DFT results

Q: What does SevenNet-0 (machine-learned potential) give for ordered VTa0.5Nb0.5O4 (C222)?
A: The average volume per atom is 12.9 Å3/atom.

Task: estimate the PBEsol result for monoclinic GaAlO3.
Answer: average volume per atom 9.9 Å3/atom

Task: estimate the MACE-MPA-0 (machine-learned potential) result for NbZrN2 (P4/mmm) (remark: without LO-TO splitting).
Answer: top zone-centre optical mode 425 1/cm

Q: What does MACE-MPA-0 (machine-learned potential) give for VNb (Cmmm) ([100]–[001] shear strain: +2.25%)?
A: The minimum optical phonon frequency ω_min at the Γ point (imaginary modes negative) is 165.8 1/cm.